First-principles data

HfNi2Si2 (I4/mmm); LDA; near-Fermi-level density of states (DOS, window half-width ≈ 0.4 eV): 0.553 states/eV per atom
Ru6Co4CuNi (P3m1), 2 + 2 superlattice; r²SCAN; near-Fermi-level density of states (DOS, window half-width ≈ 0.4 eV): 0.823 states/eV per atom; spin polarization near the Fermi level: -30.60 %; max. atomic spin moment ms: 1.947 Bohr magnetons
Ta-Ag compound Ta3Ag (#123); LDA; near-Fermi-level density of states (DOS, window half-width ≈ 0.4 eV): 0.844 states/eV per atom
hafnium cobalt nickel silicide (HfCoNiSi3) (#160); OFR2; near-Fermi-level density of states (DOS, window half-width ≈ 0.4 eV): 0.379 states/eV per atom
Mo-Ir-Co compound Mo2IrCo (#139); r²SCAN+rVV10; near-Fermi-level density of states (DOS, window half-width ≈ 0.4 eV): 0.593 states/eV per atom
tantalum platinum selenide (TaPtSe4) (#164), SL with (m, n) = (2, 2); HSE06+D3(BJ); near-Fermi-level density of states (DOS, window half-width ≈ 0.4 eV): 0.243 states/eV per atom
Sr-Ca-Ni-Co compound Sr2Ca2NiCo3 (#6), SL with (m, n) = (2, 2); BEEF-vdW; near-Fermi-level density of states (DOS, window half-width ≈ 0.4 eV): 0.986 states/eV per atom; spin polarization near the Fermi level: -46.24 %; max. atomic spin moment ms: 1.039 Bohr magnetons
PdPt2NiGe2 (P3m1); MS2; near-Fermi-level density of states (DOS, window half-width ≈ 0.4 eV): 0.346 states/eV per atom
Fe-Co-Mn-Ni compound Fe4Co2MnNi (#47), SL with (m, n) = (1, 1); WC (remark: doubtful); near-Fermi-level density of states (DOS, window half-width ≈ 0.4 eV): 1.304 states/eV per atom; spin polarization near the Fermi level: -0.43 %; max. atomic spin moment ms: 2.233 Bohr magnetons
Gd3InO (Pm-3m); PBEsol+SOC; near-Fermi-level density of states (DOS, window half-width ≈ 0.4 eV): 1.780 states/eV per atom; max. atomic spin moment ms: 6.742 Bohr magnetons; maximum absolute site-resolved orbital moment m_orb: 0.105 Bohr magnetons
tantalum rhodium antimonide (Ta6RhSb) (#200), SL with (m, n) = (1, 1); WC; near-Fermi-level density of states (DOS, window half-width ≈ 0.4 eV): 1.050 states/eV per atom
Pt-Cu-Au-In compound Pt4CuAuIn2 (#129), SL with (m, n) = (2, 2); r²SCAN; near-Fermi-level density of states (DOS, window half-width ≈ 0.4 eV): 0.291 states/eV per atom
Sc4Te2SeS (#160), SL with (m, n) = (2, 2); r²SCAN; near-Fermi-level density of states (DOS, window half-width ≈ 0.4 eV): 0.408 states/eV per atom
Nb-Cr-Ir-Rh compound Nb4Cr2IrRh (#123), SL with (m, n) = (1, 1); r²SCAN-L; near-Fermi-level density of states (DOS, window half-width ≈ 0.4 eV): 0.771 states/eV per atom
ReWTe4 (P-6m2), 1 + 1 superlattice; r²SCAN+rVV10; near-Fermi-level density of states (DOS, window half-width ≈ 0.4 eV): 0.300 states/eV per atom; spin polarization near the Fermi level: 53.00 %; max. atomic spin moment ms: 0.979 Bohr magnetons
WRh2Co (Ama2); r²SCAN; near-Fermi-level density of states (DOS, window half-width ≈ 0.4 eV): 0.569 states/eV per atom; spin polarization near the Fermi level: -6.55 %; max. atomic spin moment ms: 1.399 Bohr magnetons
Fe-Co-Ir-Cu compound Fe3Co2Ir2Cu (#123), SL with (m, n) = (2, 2); r²SCAN; near-Fermi-level density of states (DOS, window half-width ≈ 0.4 eV): 0.600 states/eV per atom; spin polarization near the Fermi level: -2.36 %; max. atomic spin moment ms: 3.217 Bohr magnetons
Ti-Mn-Cr compound Ti4MnCr (#67), SL with (m, n) = (2, 2); r²SCAN; near-Fermi-level density of states (DOS, window half-width ≈ 0.4 eV): 1.056 states/eV per atom; spin polarization near the Fermi level: -10.07 %; max. atomic spin moment ms: 2.522 Bohr magnetons
Rh-Cu compound Rh4Cu (#139); TM; near-Fermi-level density of states (DOS, window half-width ≈ 0.4 eV): 1.319 states/eV per atom
L12 TiPt3 (Pm-3m); AM05 (remark: doubtful: the average over energy may be far from the value at the Fermi level itself, and can even change the other way); near-Fermi-level density of states (DOS, window half-width ≈ 0.4 eV): 0.750 states/eV per atom
Nb-Ni compound NbNi3 (#194); r²SCAN+rVV10; near-Fermi-level density of states (DOS, window half-width ≈ 0.4 eV): 0.565 states/eV per atom
Ti-Fe-Al-Ga compound Ti2Fe4AlGa (#123), SL with (m, n) = (1, 1); WC; near-Fermi-level density of states (DOS, window half-width ≈ 0.4 eV): 1.103 states/eV per atom; spin polarization near the Fermi level: -32.28 %; max. atomic spin moment ms: 0.339 Bohr magnetons
yttrium titanium oxide (Y3TiO) (#221); HSE06; near-Fermi-level density of states (DOS, window half-width ≈ 0.4 eV): 0.620 states/eV per atom; spin polarization near the Fermi level: -26.21 %
MoPdPt (Cmmm), 1 + 1 superlattice; HSE03; near-Fermi-level density of states (DOS, window half-width ≈ 0.4 eV): 0.608 states/eV per atom